Simulation summary

compound; symmetry; system; functional; remark; result
YbZnPb; P6_3mc; valence-band holes; r2SCAN+SOC; The undoped crystal's own electrons and holes change the coefficient by 10 μV/K or more up to 10²¹ per cm³ at 300 K, up to 10²¹ at 600 K and up to 10²¹ at 900 K, and the second set's often at heavier doping and lower temperature too. Those values, of which some even have their sign reversed, hang on the overlap, and on giving electrons and holes the same relaxation time. r2SCAN can close a real gap; "Seebeck coefficient at 600 K (doping 1e+18 per cm³) -69 μV/K; Seebeck coefficient at 600 K (doping 1e+19 per cm³) -69 μV/K; Seebeck coefficient at 600 K (doping 1e+20 per cm³) -70 μV/K; Seebeck coefficient at 600 K (doping 1e+21 per cm³) -76 μV/K"
SrPt4P6; C2/c; -; r2SCAN; -; "nearest neighbours (P–P) 2.20 Å; nearest neighbours (Pt–P) 2.36 Å; nearest neighbours (Sr–Pt) 2.83 Å"
BiCuP2Se6; R-3; mobile electrons; HSE06+SOC; -; "Seebeck coefficient at 300 K (doping 1e+18 per cm³) -442 μV/K; Seebeck coefficient at 300 K (doping 1e+19 per cm³) -265 μV/K; Seebeck coefficient at 300 K (doping 1e+20 per cm³) -151 μV/K; Seebeck coefficient at 300 K (doping 1e+21 per cm³) -38 μV/K"
AgAlGeS4; I-4; mobile electrons; HSE06+SOC; -; "highest power factor over relaxation time (300 K) 18 ×10¹⁰ W/(m K² s); highest power factor over relaxation time (600 K) 36 ×10¹⁰ W/(m K² s); highest power factor over relaxation time (900 K) 42 ×10¹⁰ W/(m K² s)"
LaInWO6; P-31c; mobile electrons; HSE06+SOC; -; highest power factor over relaxation time (with a coefficient of at least 100 microvolt per K, 300 K) 4.2 ×10¹⁰ W/(m K² s)
Ca4Mn2O7; Cmce; -; r2SCAN+U; -; "rms displacement at 298 K (Ca, a) 0.069 Å; rms displacement at 298 K (Ca, b) 0.104 Å; rms displacement at 298 K (Ca, c) 0.086 Å; rms displacement at 298 K (Mn, a) 0.061 Å; rms displacement at 298 K (Mn, b) 0.064 Å; rms displacement at 298 K (Mn, c) 0.065 Å"
BaAsF5; P-1; -; r2SCAN; -; "electronic permittivity 2.47; ionic permittivity 8.42; refractive index 1.57; birefringence 0.082; reflectance below the gap 0.049; electronic polarisability 8.74 Å³ per formula unit"
β-KBiP2Se6; -; -; r2SCAN+rVV10 and r2SCAN; signs depend on the cell's orientation; "piezoelectric strain coefficient (d14) 6.1 pC/N; piezoelectric strain coefficient (d16) -34.9 pC/N; piezoelectric strain coefficient (d21) -11.2 pC/N; piezoelectric strain coefficient (d22) -68.8 pC/N; piezoelectric strain coefficient (d23) 36.8 pC/N; piezoelectric strain coefficient (d25) -3.4 pC/N"
SrZnSbF; P4/nmm; electrons; r2SCAN+SOC; The undoped crystal's own electrons and holes change the coefficient by 10 μV/K or more up to 10¹⁹ per cm³ at 300 K, up to 10¹⁹ at 600 K and up to 10²⁰ at 900 K, and the second set's often at heavier doping and lower temperature too. Those values hang on the gap, and on giving electrons and holes the same relaxation time. r2SCAN usually makes a gap too narrow. HSE06 gives these bands a gap of 0.35 eV; "highest power factor over relaxation time (300 K) 3.8 ×10¹⁰ W/(m K² s); highest power factor over relaxation time (600 K) 6.4 ×10¹⁰ W/(m K² s); highest power factor over relaxation time (900 K) 8.0 ×10¹⁰ W/(m K² s)"
CuInGa4Te8; P-42m; at 300 K; r2SCAN+rVV10; -; "median free path (heat carriers) 64 nm; median speed (heat carriers) 1.6 km/s; median lifetime (heat carriers) 38 ps"
MgMnTeO6; P312; at 600 K; r2SCAN+U; -; "cubic forces at classical thermal displacements percent of harmonic 18; four phonon percent of heat carrying phonons scattering 9; tunnelling percent of conductivity 6"
ordered Ba0.5Ca0.5O; Pnma; -; r2SCAN; -; "mean on site force constant (Ba) 98 N/m; mean on site force constant (Ca) 157 N/m; mean on site force constant (O) 95 N/m"
silicon(IV) selenide (SiSe2); P2_1/c; at 300 K; r2SCAN+rVV10; -; "median speed (heat carriers along the best direction) 1.2 km/s; median lifetime (heat carriers along the best direction) 12 ps"
Mg3CdSe4; P-43m; -; r2SCAN+rVV10; -; "nearest neighbours (Mg–Se) 2.57 Å; nearest neighbours (Cd–Se) 2.64 Å"
Y2Ti4O11; C2/c; mobile electrons; HSE06+SOC; The electrons are so heavy that they may hop rather than move in bands, which the calculation assumes; "Seebeck coefficient at 600 K (doping 1e+18 per cm³) -792 μV/K; Seebeck coefficient at 600 K (doping 1e+19 per cm³) -594 μV/K; Seebeck coefficient at 600 K (doping 1e+20 per cm³) -395 μV/K; Seebeck coefficient at 600 K (doping 1e+21 per cm³) -197 μV/K"
K2CdPb; Cmcm; holes; r2SCAN+SOC; The undoped crystal's own electrons and holes change the coefficient by 10 μV/K or more up to 10¹⁸ per cm³ at 300 K, up to 10²⁰ at 600 K and up to 10²⁰ at 900 K, and the second set's often at heavier doping and lower temperature too. Those values, of which some even have their sign reversed, hang on the gap, and on giving electrons and holes the same relaxation time. r2SCAN usually makes a gap too narrow. HSE06 gives these bands a gap of 0.36 eV; "highest power factor over relaxation time (300 K) 21 ×10¹⁰ W/(m K² s); highest power factor over relaxation time (600 K) 37 ×10¹⁰ W/(m K² s); highest power factor over relaxation time (900 K) 42 ×10¹⁰ W/(m K² s)"